Crystal	Space group	System	Functional	DOS near EF (about ±0.2 eV) [states/eV per atom]
Cu4Ru2La3(001) surface	C2/m	film thickness 8.0 Å	r2SCAN+SOC	0.418
Ti2Hf2C3N(11-20) surface	R-3m	film thickness 6.3 Å	HSE	0.296